Computed values

1T-titanium diselenide was studied in PBEsol+DMFT, where its largest lasting moment of a d shell in the paramagnet equals 0.033 μB, its largest instantaneous moment of a d shell equals 1.471 μB and its mass enhancement of the quasiparticles equals 1.097.
Cr3WSb8 (space group P422) (-3.6% biaxial strain in the (110) plane, other dimensions held) was studied in PBEsol+DMFT, where its largest lasting moment of a d shell in the paramagnet equals 3.269 μB and its largest instantaneous moment of a d shell equals 3.559 μB.
Within PBEsol+DMFT, 1T-vanadium diselenide is found to have a largest lasting moment of a d shell in the paramagnet of 0.625 μB, a largest instantaneous moment of a d shell of 1.927 μB and a mass enhancement of the quasiparticles of 1.610.
Within PBEsol+DMFT, CaLaCoCu (space group Amm2) is found to have a largest lasting moment of a d shell in the paramagnet of 0.272 μB, a largest instantaneous moment of a d shell of 1.436 μB and a mass enhancement of the quasiparticles of 1.278.
Within PBEsol+DMFT, ScV2Al4 (space group I4/mmm) is found to have a largest lasting moment of a d shell in the paramagnet of 0.319 μB, a largest instantaneous moment of a d shell of 1.952 μB and a mass enhancement of the quasiparticles of 1.270.
RuNi3 (space group I4/mmm) was studied in PBEsol+DMFT, where its largest lasting moment of a d shell in the paramagnet equals 0.354 μB, its largest instantaneous moment of a d shell equals 1.569 μB and its mass enhancement of the quasiparticles equals 1.574.
VNbP2 (space group P-3m1) was studied in PBEsol+DMFT, where its largest lasting moment of a d shell in the paramagnet equals 0.335 μB, its largest instantaneous moment of a d shell equals 1.901 μB and its mass enhancement of the quasiparticles equals 1.305.
CoNiFe (space group Imm2) was studied in PBEsol+DMFT, where its largest lasting moment of a d shell in the paramagnet equals 1.994 μB and its largest instantaneous moment of a d shell equals 2.479 μB.
Ti3Zn2In (space group P4/mmm) was studied in PBEsol+DMFT, where its largest lasting moment of a d shell in the paramagnet equals 0.476 μB, its largest instantaneous moment of a d shell equals 1.775 μB and its mass enhancement of the quasiparticles equals 1.511.
Ti2WPt (space group Fm-3m) was studied in PBEsol+DMFT, where its largest lasting moment of a d shell in the paramagnet equals 0.059 μB, its largest instantaneous moment of a d shell equals 1.576 μB and its mass enhancement of the quasiparticles equals 1.073.
Within PBEsol+DMFT, CoNi2Ga (space group P4/mmm) is found to have a largest lasting moment of a d shell in the paramagnet of 1.165 μB, a largest instantaneous moment of a d shell of 1.666 μB and a mass enhancement of the quasiparticles of 3.031.
Ru2Pt3 (space group R-3m) (+0.8% biaxial strain in the (0001) plane) was studied in PBEsol+DMFT, where its largest lasting moment of a d shell in the paramagnet equals 0.132 μB, its largest instantaneous moment of a d shell equals 1.612 μB and its mass enhancement of the quasiparticles equals 1.088.
Within PBEsol+DMFT, V2Te (space group P4/nmm) is found to have a largest lasting moment of a d shell in the paramagnet of 0.319 μB, a largest instantaneous moment of a d shell of 1.950 μB and a mass enhancement of the quasiparticles of 1.319.
Mn3Al (space group Fm-3m) was studied in PBEsol+DMFT (remark: not the ground state), where its largest lasting moment of a d shell in the paramagnet equals 2.881 μB and its largest instantaneous moment of a d shell equals 3.238 μB.
HfTiZnIn (space group P4mm) was studied in PBEsol+DMFT, where its largest lasting moment of a d shell in the paramagnet equals 0.526 μB, its largest instantaneous moment of a d shell equals 1.756 μB and its mass enhancement of the quasiparticles equals 1.331.
FeAgO4 (space group I-4) was studied in PBEsol+DMFT, where its largest lasting moment of a d shell in the paramagnet equals 0.860 μB and its largest instantaneous moment of a d shell equals 1.883 μB.
Within PBEsol+DMFT, Ca8CoPt (space group Fm-3m) is found to have a largest lasting moment of a d shell in the paramagnet of 0.327 μB, a largest instantaneous moment of a d shell of 1.201 μB and a mass enhancement of the quasiparticles of 1.151.
TaV3C4 (space group Pm-3m) was studied in PBEsol+DMFT, where its largest lasting moment of a d shell in the paramagnet equals 0.135 μB, its largest instantaneous moment of a d shell equals 1.744 μB and its mass enhancement of the quasiparticles equals 1.200.
Within PBEsol+DMFT, CaHgNi4 (space group F-43m) is found to have a largest lasting moment of a d shell in the paramagnet of 0.233 μB, a largest instantaneous moment of a d shell of 0.978 μB and a mass enhancement of the quasiparticles of 1.976.
Within PBEsol+DMFT, NiAuSn4 (space group P4/mmm) is found to have a largest lasting moment of a d shell in the paramagnet of 0.053 μB, a largest instantaneous moment of a d shell of 0.952 μB and a mass enhancement of the quasiparticles of 1.074.
Hf4RhIn (space group P4/mmm) (-2.4% biaxial strain in the (001) plane) was studied in PBEsol+DMFT, where its largest lasting moment of a d shell in the paramagnet equals 0.078 μB, its largest instantaneous moment of a d shell equals 1.221 μB and its mass enhancement of the quasiparticles equals 1.023.
Sc3Co (space group P6_3/mmc) (on the lattice of Sc3Sn) was studied in PBEsol+DMFT, where its largest lasting moment of a d shell in the paramagnet equals 0.486 μB, its largest instantaneous moment of a d shell equals 1.604 μB and its mass enhancement of the quasiparticles equals 1.228.
NbPtSi2 (space group P4/nmm) was studied in PBEsol+DMFT, where its largest lasting moment of a d shell in the paramagnet equals 0.102 μB, its largest instantaneous moment of a d shell equals 1.724 μB and its mass enhancement of the quasiparticles equals 1.069.
Within PBEsol+DMFT, TiAl2Si (space group Cmcm) is found to have a largest lasting moment of a d shell in the paramagnet of 0.100 μB, a largest instantaneous moment of a d shell of 1.664 μB and a mass enhancement of the quasiparticles of 1.095.
TiCoAgCu (space group F-43m) was studied in PBEsol+DMFT, where its largest lasting moment of a d shell in the paramagnet equals 0.729 μB, its largest instantaneous moment of a d shell equals 1.654 μB and its mass enhancement of the quasiparticles equals 1.895.
Within PBEsol+DMFT, W2NiAl3 (space group R-3m) (-4.5% uniaxial strain along [0001]) is found to have a largest lasting moment of a d shell in the paramagnet of 0.015 μB, a largest instantaneous moment of a d shell of 0.937 μB and a mass enhancement of the quasiparticles of 1.026.
RuAgZnSn (space group F-43m) was studied in PBEsol+DMFT, where its largest lasting moment of a d shell in the paramagnet equals 0.175 μB, its largest instantaneous moment of a d shell equals 1.415 μB and its mass enhancement of the quasiparticles equals 1.191.
Sc3TiZn4 (space group P4/mmm) was studied in PBEsol+DMFT, where its largest lasting moment of a d shell in the paramagnet equals 0.454 μB, its largest instantaneous moment of a d shell equals 1.795 μB and its mass enhancement of the quasiparticles equals 1.126.
Hf2VS2Se3Te (space group Cm) was studied in PBEsol+DMFT, where its largest lasting moment of a d shell in the paramagnet equals 1.098 μB, its largest instantaneous moment of a d shell equals 2.039 μB and its mass enhancement of the quasiparticles equals 2.033.
Within PBEsol+DMFT, WRuAl2 (space group Ama2) (on the lattice of WRuIr2) is found to have a largest lasting moment of a d shell in the paramagnet of 0.047 μB, a largest instantaneous moment of a d shell of 1.503 μB and a mass enhancement of the quasiparticles of 1.060.
Within PBEsol+DMFT, ZrFe4Au (space group F-43m) (-1.5% biaxial strain in the (001) plane, other dimensions held) is found to have a largest lasting moment of a d shell in the paramagnet of 1.505 μB, a largest instantaneous moment of a d shell of 2.230 μB and a mass enhancement of the quasiparticles of 3.549.
Within PBEsol+DMFT, Nb2Si (space group I4/mcm) (on the lattice of Zr2Si) is found to have a largest lasting moment of a d shell in the paramagnet of 0.103 μB, a largest instantaneous moment of a d shell of 1.763 μB and a mass enhancement of the quasiparticles of 1.134.